First-principles data

| Crystal | Symmetry | Method | Result |
|---|---|---|---|
| Ba2TiPoO6 | Fm-3m | r²SCAN, averaged at 300 K | mean hole effective mass m_h* 0.43 mₑ |
| Li2MnBr4 | Cmmm | r²SCAN+U+rVV10, averaged at 300 K | mean hole effective mass m_h* 1.62 mₑ |
| bismuth sulfoiodide | Pnma | r²SCAN, averaged at 300 K | mean hole effective mass m_h* 1.03 mₑ |
| As5Te7I | Cm | r²SCAN+D4, averaged at 300 K | mean hole effective mass m_h* 0.49 mₑ |
| In2SeS | R3m | r²SCAN+rVV10, averaged at 300 K | mean hole effective mass m_h* 0.38 mₑ |
| NaCaSb | Pnma | r²SCAN+rVV10, averaged at 300 K | mean hole effective mass m_h* 0.61 mₑ |
| Be2AlAsSe2 | Pmn21 | r²SCAN+rVV10, averaged at 300 K | mean hole effective mass m_h* 0.41 mₑ |
| ThGeO4 | I41/amd | a calculation of effective masses (r²SCAN on HSE06's structure, without spin-orbit coupling) | mean hole effective mass m_h* 1.09 mₑ; m*_DOS,e 0.58 mₑ; electron effective mass in the lightest direction 0.38 mₑ; largest principal value of the conduction-band effective mass tensor 0.71 mₑ; splitting between the lowest and next conduction bands at the conduction band minimum 1.28 eV; density of states effective mass of holes m_dh 6.87 mₑ |
| bismuth telluroiodide | Pnma | r²SCAN+rVV10, averaged at 300 K | mean hole effective mass m_h* 0.91 mₑ |
| Bi2InSe4Cl | R3m | r²SCAN+rVV10, averaged at 300 K | mean hole effective mass m_h* 1.23 mₑ |
| SrMg5Sb2As2 | P-3m1 | r²SCAN+rVV10, averaged at 300 K | mean hole effective mass m_h* 1.11 mₑ |
| HgCd(CO3)2 | P2 | r²SCAN, averaged at 300 K | mean hole effective mass m_h* 2.43 mₑ |
| CaLu2S4 | C2/m | r²SCAN, averaged at 300 K | mean hole effective mass m_h* 0.93 mₑ |
| cesium telluride | Pnma | a calculation of effective masses (r²SCAN on HSE06+D3's structure, without spin-orbit coupling) | mean hole effective mass m_h* 1.42 mₑ; m*_DOS,e 0.35 mₑ; electron effective mass in the lightest direction 0.31 mₑ; largest principal value of the conduction-band effective mass tensor 0.51 mₑ; splitting between the lowest and next conduction bands at the conduction band minimum 0.19 eV; density of states effective mass of holes m_dh 1.79 mₑ |
| BaLaSbSe | F-43m | r²SCAN, averaged at 300 K | mean hole effective mass m_h* 0.86 mₑ |
| GeCl2 | P41212 | r²SCAN, averaged at 300 K | mean hole effective mass m_h* 0.62 mₑ |